Calculated properties

Formula; Space group; System; Theory; Remark; Result
tetragonal Nb2Pt9Au; P4/mmm, #123; neutral interstitial H (H_i), 24-atom cell, from the pure elements; r2SCAN; -; formation energy 0.62 eV
cubic Ba2AuP(110) surface; Fm-3m, #225; 13.8 Å film; MS1; -; electron affinity 2.25 eV
orthorhombic Ti2WCuAl8; Amm2, #38; Ge replacing Al (GeAl) (next to 6 Al, 2 Cu, 2 Ti and 2 W), 1 in 24; BEEF-vdW; -; density of states within about 0.4 eV of the Fermi level 0.453 states/eV per atom
tetragonal ErFe2Si2(100) surface; I4/mmm, #139; 7.8 Å film; PBEsol; -; "mean distance to the nearest neighbour 2.370 Å; distance between the film's outermost nuclei 6.129 Å; shortest distance between two atoms 2.225 Å"
tetragonal Mn4Fe4Co; I4/mmm, #139; -; r2SCAN; -; "density of states within about 0.4 eV of the Fermi level 0.861 states/eV per atom; spin polarisation near the Fermi level 41.46 %; largest spin moment on one atom 2.196 μB"
rhombohedral Ni4ZnO8; R-3m, #166; Ir replacing Ni (IrNi) (site 1 of 2), 1 in 8; r2SCAN+rVV10; "not the ground state; doubtful: the cells may differ in a second way, such as a distortion that only some of them made, so their differences needn't come from the stated change"; substitution energy 1.06 eV
monoclinic Ti5CrN6(010) surface; C2/m, #12; 13.3 Å film; PBEsol; not the ground state; net magnetic moment 0.16 μB/atom
monoclinic ScIn3Ga2Al4N10; C2, #5; -; PBEsol; doubtful: it relaxed to a cell whose proportions differ from the given one's by over 8%; mean electron effective mass 0.24 m_e
Ag6Cu; I4/mmm; neutral Ag vacancy (site 2 of 3), 35-atom cell, Cu-rich; r2SCAN; -; formation energy 0.87 eV
tetragonal Hf2Ti4In2C(101) surface; I4/mmm, #139; 14.7 Å film; HSE06; doubtful: it includes the strain energy of another functional's geometry; surface energy 1.72 J/m2
La2RhPdGe4; Amm2; (110) surface, 6.2 Å film; PBEsol; -; work function 3.92 eV
Nb3Mn7FeIn; P3m1; Sc substituting for Nb (next to 3 In, 12 Mn and 1 Nb), 1 in 9; PBEsol; -; substitution energy -0.06 eV
tetragonal ZrP2S6; P42/m, #84; Sn replacing P (SnP), 1 in 8; PBEsol; -; substitution energy 1.69 eV
Ti5Cu3Al2; P3m1; neutral Ti vacancy (site 2 of 5), 40-atom cell; PBEsol; -; density of states within about 0.4 eV of the Fermi level 0.832 states/eV per atom
cubic TaCoNiAl; F-43m, #216; -; LDA; doubtful: it includes the strain energy of another functional's geometry; formation energy -0.47 eV/atom
Mg2Zn4S5Te; Cm; -; SCAN; -; calculated band gap 1.43 eV